compound; method; remark; uncharged-defect formation energy (In-rich, μ_Ga from solid Ga) [eV]; uncharged-defect formation energy (Se-rich, μ_Ga from solid Ga) [eV]
Ga on In's site beside a vacancy of Se in free-standing monolayer InSe; hybrid DFT (HSE06); "a lower bound, as the guest's own compounds aren't counted; not checked against measurements"; 1.37; 1.37